Simulation summary

| Compound | Space group | Theory | E<sub>f</sub> [eV/atom] |
|---|---|---|---|
| Bi1 P1 S4 | Ibca, no. 73 | r2SCANh | -0.38 |